compound, space group, theory, remark, formation energy [eV/atom]
Li₃NpS₄, #15, r2SCAN, doubtful: it includes the strain energy of another functional's geometry, -1.56
TaSn₂SSe₅, #156, HSE06+D3(BJ), doubtful: it includes the strain energy of another functional's geometry, -0.56
Sc₄IrCo₃, #123, LDA, doubtful: it includes the strain energy of another functional's geometry, -0.57
Sr₂CrO₃H, #71, rMS-RPBEl, not the ground state; doubtful: it includes the strain energy of another functional's geometry, -2.01